Simulation summary

Ir2InGa2 in I4/mmm was studied in r2SCAN, where its average Bader charge of Ir equals -1.04 e, its average Bader charge of In equals 0.83 e and its average Bader charge of Ga equals 0.63 e.
Within r2SCAN+rVV10, PuC10O2N2H10Cl4 in P-1 is found to have an average Bader charge of N of -1.35 e, an average Bader charge of H of 0.23 e, an average Bader charge of Pu of 2.59 e, an average Bader charge of C of 0.21 e, an average Bader charge of O of -0.78 e and an average Bader charge of Cl of -0.67 e.
Within r2SCAN, Au3In2Sn in Immm is found to have an average Bader charge of Au of -0.78 e, an average Bader charge of In of 0.77 e and an average Bader charge of Sn of 0.79 e.
Within r2SCAN, TiNb3S6 in P6322 is found to have an average Bader charge of Ti of 1.65 e, an average Bader charge of Nb of 1.52 e and an average Bader charge of S of -1.04 e.
Within r2SCAN+rVV10, KLa5C2Cl10 in P21/c is found to have an average Bader charge of K of 0.87 e, an average Bader charge of La of 1.91 e, an average Bader charge of C of -1.34 e and an average Bader charge of Cl of -0.78 e.
Sr3Al4 in Cmcm was studied in r2SCAN, where its average Bader charge of Sr equals 1.25 e and its average Bader charge of Al equals -0.94 e.
Chevrel-phase LaMo6S8 was studied in r2SCAN, where its average Bader charge of La equals 1.97 e, its average Bader charge of Mo equals 0.99 e and its average Bader charge of S equals -0.99 e.
Ca8Pd2Zn in Cm was studied in r2SCAN, where its average Bader charge of Ca equals 1.09 e, its average Bader charge of Pd equals -3.11 e and its average Bader charge of Zn equals -2.50 e.
Within r2SCAN+rVV10, C4H9N3O6 in P1 is found to have an average Bader charge of C of 0.90 e, an average Bader charge of H of 0.39 e, an average Bader charge of O of -0.91 e and an average Bader charge of N of -0.54 e.
C28H24CoN6O8 in P-1 was studied in r2SCAN+rVV10, where its average Bader charge of N equals -1.31 e, its average Bader charge of H equals 0.26 e, its average Bader charge of Co equals 1.43 e, its average Bader charge of C equals 0.37 e and its average Bader charge of O equals -1.26 e.
V4ReRu in P4/mmm was studied in r2SCAN, where its average Bader charge of V equals 0.65 e, its average Bader charge of Re equals -1.27 e and its average Bader charge of Ru equals -1.31 e.
Within r2SCAN+rVV10, C7H7NO2 in P21 is found to have an average Bader charge of C of 0.39 e, an average Bader charge of H of 0.15 e, an average Bader charge of O of -1.24 e and an average Bader charge of N of -1.33 e.
La2PdAl3 in R-3m was studied in r2SCAN, where its average Bader charge of La equals 1.14 e, its average Bader charge of Pd equals -1.64 e and its average Bader charge of Al equals -0.21 e.
BaAgAs in P-6m2 was studied in r2SCAN+rVV10, where its average Bader charge of Ba equals 1.33 e, its average Bader charge of Ag equals -0.21 e and its average Bader charge of As equals -1.12 e.
Within r2SCAN, MgAu2F8 in P21/c is found to have an average Bader charge of Mg of 1.81 e, an average Bader charge of Au of 1.59 e and an average Bader charge of F of -0.62 e.
Within r2SCAN+rVV10, YInGa2I6 in R3 is found to have an average Bader charge of Y of 1.96 e, an average Bader charge of In of 0.67 e, an average Bader charge of Ga of 0.56 e and an average Bader charge of I of -0.63 e.
NaSr3FeO6 in R-3c was studied in r2SCAN+U, where its average Bader charge of Na equals 0.85 e, its average Bader charge of Sr equals 1.59 e, its average Bader charge of Fe equals 1.94 e and its average Bader charge of O equals -1.26 e.
Within r2SCAN, BaAuH2 in P21/c is found to have an average Bader charge of Ba of 1.45 e, an average Bader charge of Au of -0.46 e and an average Bader charge of H of -0.50 e.
K4La3ScTe8 in R-3m was studied in r2SCAN+rVV10, where its average Bader charge of K equals 0.79 e, its average Bader charge of La equals 1.75 e, its average Bader charge of Sc equals 1.75 e and its average Bader charge of Te equals -1.27 e.
Within r2SCAN+rVV10, BiZnO2F in P21/m is found to have an average Bader charge of Bi of 1.90 e, an average Bader charge of Zn of 1.39 e, an average Bader charge of O of -1.24 e and an average Bader charge of F of -0.80 e.
Within r2SCAN, Mg2AgAuAs2 in Pm is found to have an average Bader charge of Mg of 1.64 e, an average Bader charge of Ag of -0.65 e, an average Bader charge of Au of -1.15 e and an average Bader charge of As of -0.74 e.
Within r2SCAN+rVV10, C8H7F3O6PbS in P-1 is found to have an average Bader charge of Pb of 1.50 e, an average Bader charge of H of 0.23 e, an average Bader charge of C of 0.41 e, an average Bader charge of O of -1.31 e, an average Bader charge of S of 3.48 e and an average Bader charge of F of -0.67 e.
Within r2SCAN, Mg2Ag3Zn2 in C2/m is found to have an average Bader charge of Mg of 1.56 e, an average Bader charge of Ag of -0.79 e and an average Bader charge of Zn of -0.38 e.
Within r2SCAN+rVV10, Rb3PaU2S6 in C2/m is found to have an average Bader charge of Rb of 0.78 e, an average Bader charge of Pa of 2.07 e, an average Bader charge of U of 1.86 e and an average Bader charge of S of -1.36 e.
MgAgZn2 in P4mm was studied in r2SCAN, where its average Bader charge of Mg equals 1.56 e, its average Bader charge of Ag equals -0.93 e and its average Bader charge of Zn equals -0.31 e.
ZnGa4 in Fmmm was studied in r2SCAN, where its average Bader charge of Zn equals 0.04 e and its average Bader charge of Ga equals -0.01 e.
Within r2SCAN+U, LiVSi2O6 pyroxene is found to have an average Bader charge of Li of 0.92 e, an average Bader charge of V of 2.01 e, an average Bader charge of Si of 3.34 e and an average Bader charge of O of -1.60 e.
Y4Bi2PTe in P2/m was studied in r2SCAN+rVV10, where its average Bader charge of Y equals 1.73 e, its average Bader charge of Bi equals -1.70 e, its average Bader charge of P equals -2.01 e and its average Bader charge of Te equals -1.50 e.
Ag6Zn6Bi in Immm was studied in r2SCAN, where its average Bader charge of Ag equals -0.18 e, its average Bader charge of Zn equals 0.14 e and its average Bader charge of Bi equals 0.24 e.
Within r2SCAN, MgTi2W in P4/mmm is found to have an average Bader charge of Ti of 0.69 e and an average Bader charge of W of -2.26 e.
Within r2SCAN, Y3Pt12Zn in P4/mmm is found to have an average Bader charge of Y of 1.80 e, an average Bader charge of Pt of -0.51 e and an average Bader charge of Zn of 0.78 e.
Within r2SCAN+rVV10, PaO2I in Cmcm is found to have an average Bader charge of Pa of 2.89 e, an average Bader charge of O of -1.18 e and an average Bader charge of I of -0.52 e.